First-principles data

compound; system; method; remark; result
α-cristobalite SiO2(101) with 4.9 single silanols per nm²; "band of the C-C stretch of CH bonded to two C and Ru (mixed with the bend of CH bonded to two C and Ru; the lower in wavenumber of 2 such; 2 modes per cell) at the reacting site before the step O-Ru(EtCp)* + N2H4 → O-Ru(NHNH2)* + EtCpH (earlier: Ru(EtCp)(dmpd) binds at O-H and loses dmpd as Hdmpd; dmpd = 2,4-dimethylpentadienyl), 1.6 nm² cell"; DFT (PBEsol); another conformer than in r2SCAN+rVV10; average interatomic distance in the bonds that stretch 1.439 Å
mixed adlayer of H2S, SH and H on sphalerite-structure ZnS(110), formed by adsorbing one molecule per top-layer Zn and dissociating a third of the molecules; band of the antisymmetric C-H stretch of CH3 bonded to Si (6 modes per cell) at the reacting site after the step S-H* + SiMe3(NMe2) → S-SiMe3* + HNMe2, in-plane cell area of 1.2 nm²; DFT (PBEsol); the product may have lower forms; average interatomic distance in the bonds that stretch 1.104 Å
Si(111) covered with hydrogen except at the reacting site; band of the antisymmetric Ge-H stretch of GeH3 bonded to Si (4 modes per cell) at the reacting site after the step Ge2H6(g) → GeH3* + GeH3* (at two neighbouring top atoms (bare Si and bare Si)), in-plane cell area of 1.2 nm²; rev-vdW-DF2; the product may have lower forms; average interatomic distance in the bonds that stretch 1.542 Å
bare Pt(111); "band of the Pt-O stretch of O bonded to Pt and Ru (mixed with the symmetric Pt-O stretch of O bonded to three Pt; 2 modes per cell) at the reacting site after the step RuO4 → RuO3* + O*, 1.1 nm² cell"; r²SCAN+rVV10; the product may have lower forms; "average interatomic distance in the bonds that stretch 2.028 Å; longitudinal Cartesian force constant between the bonded atoms 8.1 eV/Å²"
Ge(100)-(2×1), with one SH and one H on each dimer, and every SH on the same side of the row; "band of the S-H stretch of weakly hydrogen-bonded SH bonded to Ge (the lower in wavenumber of 2 such; one mode per cell) at the reacting site after the step S-H* + Hf(NMe2)4 → S-Hf(NMe2)3* + HNMe2, 1.3 nm² cell"; DFT (PBEsol); the product may have lower forms; average interatomic distance in the bonds that stretch 1.383 Å
bare Mo(110); band of the symmetric Mo-F stretch of F bonded to three Mo (one mode per cell) at the reacting site before the step F* + BF2* → BF3 (earlier: BF3 dissociates at its bond to F), 1.1 nm² cell; rev-vdW-DF2; -; average interatomic distance in the bonds that stretch 2.186 Å
AlN(10-10) fully covered with Al–OH and N–H groups (one adsorbate per top-layer Al or N); "band of the antisymmetric Mo-O stretch of O bonded to Mo (mixed with the bend of NH bonded to three Al; one mode per cell) at the reacting site after the step O-H* + MoO2Cl2 → O-MoO2Cl* + HCl, in-plane cell area of 0.9 nm²"; DFT (PBEsol); the product may have lower forms; average interatomic distance in the bonds that stretch 1.704 Å
hydroxylated MgO(111), with 13.1 bridging OH per nm²; band of the O-H stretch of hydrogen-bonded OH bonded to three Mg (3 modes per cell) at the reacting site after the step O-H* + HfCl4 → O-HfCl3* + HCl, 0.9 nm² cell; rev-vdW-DF2; the product may have lower forms; average interatomic distance in the bonds that stretch 0.975 Å
Ru(0001), with a quarter layer of O in hcp hollows (2×2); band of the symmetric Ru-O stretch of O bonded to three Ru (4 modes per cell), 1.0 nm² cell; DFT (PBEsol); -; average interatomic distance in the bonds that stretch 1.995 Å
GaAs(110) fully covered with Ga–OH and As–H groups (one adsorbate per top-layer Ga or As); band of the Ga-O stretch of OH bonded to Ga (6 modes per cell), in-plane cell area of 1.4 nm²; rev-vdW-DF2; -; average interatomic distance in the bonds that stretch 1.837 Å
hydroxyl-terminated α-Al2O3(0001) (15.3 μ-OH/nm²); "band of the O-H stretch of hydrogen-bonded OH bonded to two Al (the 4th highest in wavenumber of 4 such; one mode per cell) at the reacting site after the step O-H* + (O)2HfCl2* → (O)3HfCl* + HCl (earlier: HfCl4 binds at O-H and loses Cl as HCl, then the grafted group loses Cl as HCl to another O-H), in-plane cell area of 1.4 nm²"; DFT (PBEsol); the product may have lower forms; average interatomic distance in the bonds that stretch 0.984 Å
bare beta-Si3N4 (0001); "band of the N-C stretch of CH2 bonded to C and N (the 4th highest in wavenumber of 4 such; one mode per cell) at the reacting site after the step Hf(NEtMe)4 → Hf(NEtMe)3* + NEtMe*, in-plane cell area of 1.5 nm²"; rev-vdW-DF2; the product may have lower forms; average interatomic distance in the bonds that stretch 1.513 Å
amorphous InGaZnO4 surface model (OH coverage = 6.9 nm⁻²); band of the O-H stretch of OH bonded to Ga (one mode per cell) at the reacting site before the step O-H* + MoO2Cl2 → O-MoO2Cl* + HCl, in-plane cell area of 1.2 nm²; DFT (PBEsol); one small patch, and a learned potential made the glass; average interatomic distance in the bonds that stretch 0.971 Å
hydroxylated monoclinic HfO2(001) (bridging OH density 7.6 nm⁻²); "band of the Hf-Cl stretch of Cl bonded to Hf (the lower in wavenumber of 2 such; one mode per cell) at the reacting site before the step O-H* + O-HfCl3* → (O)2HfCl2* + HCl (earlier: HfCl4 binds at O-H and loses Cl as HCl; one surface proton had also moved), in-plane cell area of 1.1 nm²"; rev-vdW-DF2; -; average interatomic distance in the bonds that stretch 2.422 Å
fluorinated rutile GeO2(110), with 5.6 terminal F and 5.6 bridging F per nm²; band of the symmetric Ge-F stretch of F bonded to two Ge (6 modes per cell), 1.1 nm² cell; rev-vdW-DF2; -; average interatomic distance in the bonds that stretch 1.939 Å
uncovered (111) face of aluminum; band of the symmetric C-H stretch of CH3 bonded to N (2 modes per cell) at the reacting site before the step SiMe3* → SiMe2* + Me* (earlier: SiMe3(NMe2) dissociates at its bond to NMe2), in-plane cell area of 1.1 nm²; r²SCAN+rVV10; -; "average interatomic distance in the bonds that stretch 1.097 Å; longitudinal Cartesian force constant between the bonded atoms 28.5 eV/Å²"
bare (110) facet of InP; "band of the antisymmetric C-H stretch of CH3 bonded to N (the lower in wavenumber of 2 such; one mode per cell) at the reacting site after the step SiMe3(NMe2) → SiMe3* + NMe2*, in-plane cell area of 1.5 nm²"; rev-vdW-DF2; the product may have lower forms; average interatomic distance in the bonds that stretch 1.114 Å
bare anatase TiO2(101); band of the Mo-O stretch of O bonded to Mo and two Ti (one mode per cell) at the reacting site after the step MoO2Cl2 → MoO2Cl* + Cl*, in-plane cell area of 1.2 nm²; r²SCAN+rVV10; the product may have lower forms; "average interatomic distance in the bonds that stretch 1.818 Å; longitudinal Cartesian force constant between the bonded atoms 25.8 eV/Å²; contrib. of named motion to band 77 %"
bare (110) facet of InAs; band of the antisymmetric N-C stretch of CH3 bonded to N (one mode per cell) at the reacting site after the step SiMe3(NMe2) → SiMe3* + NMe2*, in-plane cell area of 1.6 nm²; rev-vdW-DF2; the product may have lower forms; average interatomic distance in the bonds that stretch 1.448 Å